Calculated properties

Experiment gives Bi2S3 (phase not stated) a band gap of 1.3 eV (direct, approximate). According to HSE06, Bi2S3 [No. 2] has a calculated width of the largest electronic gap close to E_F of 1.219 eV and a calculated gap between the highest occupied and lowest unoccupied levels of 1.219 eV. Experimentally, undoped LiNbO3 (trigonal, R3c) has a band gap of 4.0 eV. At the HSEsol level, Ru substituting for Nb in ilmenite-type LiNbO3 [R-3] (1 in 8) shows a calculated width of the largest electronic gap close to E_F of 3.036 eV, a calculated gap between the highest occupied and lowest unoccupied levels of 3.036 eV, a net magnetic moment of the simulation cell (spin only) of 3 Bohr magnetons and a highest spin moment of any atom of 1.696 Bohr magnetons. Experimentally, undoped MgTi2O5 (Cmcm) has a band gap of 3.6 eV (298 K). At the r2SCAN level, Ca substituting for Ti in karrooite (MgTi2O5) [Cmcm] (1 in 12) shows a calculated width of the largest electronic gap close to E_F of 1.838 eV and a calculated gap between the highest occupied and lowest unoccupied levels of 0.000 eV. At the r²SCANh level, cubic perovskite SrSiO3 shows a calculated width of the largest electronic gap close to E_F of 4.822 eV and a calculated gap between the highest occupied and lowest unoccupied levels of 4.822 eV.